tetragonal RbNaMgCl₄ [I4mm, #107] by PET-OMat-S (machine-learned potential) => heat of formation -1.98 eV atom⁻¹